HISS predicts that an As vacancy near the interface of Al2O3 on As-terminated In0.5Ga0.5As(001) (1.1 Å into the In0.5Ga0.5As from interface 1, the upper As-terminated (001) face of In0.5Ga0.5As against Al2O3, at a site bonded to 1 Al + 1 Ga + 1 In) (remark: one site in one model; not converged with the cell's size; the same calculation in HSE06 missed its lab check) has a transition level above valence band of In0.5Ga0.5As (+3/+1) of 0.39 eV.